Computed values

compound	space group	case	theory	remark	result
hexagonal OsO2F4	P6_1, No. 169	-	r²SCAN+rVV10+SOC	doubtful	me* 6.41 mₑ
orthorhombic magnesium tin sulfide (Mg2SnS4)	Cmc2_1, No. 36	-	PBEsol	-	cell volume per atom 19.9 Å³/atom
Cs2BaSrTe2F2	P4mm	at 1.5 GPa	GW (G0W0 from HSE06)	-	computed direct gap Eg,dir 2.690 eV
tetragonal CrPd3 intermetallic	I4/mmm, No. 139	at p = 10 GPa	r2SCAN	-	cell volume per atom 14.1 Å³/atom
rhombohedral Fe2Mn2Pd3 intermetallic	R3m, No. 160	-	PBEsol	not the ground state	cell volume per atom 13.5 Å³/atom
orthorhombic cobalt gallium oxide (CoGa2O6)	Pnnm, No. 58	ferromagnetic (001) planes stacked antiferromagnetically	PBEsol	-	cell volume per atom 10.2 Å³/atom
Ga3Al5P7As	R3m	+1.5% biaxial strain in the (0001) plane	GFN1-xTB (tight binding)	-	strain energy per atom 4.415 meV/atom; average in-plane stress (σxx + σyy)/2 (tensile > 0) 2.116 GPa
Ba2SrSn2O7	I4/mmm	at 10 GPa	MS2	-	computed band-gap energy 3.20 eV